rev-vdW-DF2 predicts that SnTiMoTe6 (Cm) (-1% biaxial strain in the (001) plane) has a near-Fermi-level density of states (DOS, window half-width ≈ 0.2 eV) of 0.504 states/eV per atom, an energy relative to the unstrained structure of 1.758 meV atom⁻¹ and a ⟨σ<sub>∥</sub>⟩ (tension positive) of -0.990 GPa.

PBEsol predicts that W2MoC3 (P-6m2) (-1% uniaxial strain along [11-20]) has a near-Fermi-level density of states (DOS, window half-width ≈ 0.2 eV) of 0.167 states/eV per atom.

PBE predicts that ordered Hf<sub>0.25</sub>Ti<sub>0.75</sub> (P-6m2) has a near-Fermi-level density of states (DOS, window half-width ≈ 0.2 eV) of 1.021 states/eV per atom and a Fermi velocity averaged over the Fermi surface of 2.532 10⁵ m/s.

BLYP gives Ta<sub>2</sub>CN (P-6m2) a near-Fermi-level density of states (DOS, window half-width ≈ 0.2 eV) of 0.538 states/eV per atom and a Fermi velocity averaged over the Fermi surface of 3.778 10⁵ m/s.